Simulation summary

PET-OMat-S (machine-learned potential) predicts that the neutral V_Sb defect (site 1 of 5) in monoclinic In2Ga3Sb5 (Cm) (30-atom cell, from the pure elements) has a ΔE_f of 2.46 eV.
LDA predicts that a sheet of Ga2TeSe (R3m) (2 layers) has a cleavage energy E_cl of 0.17 J/m2.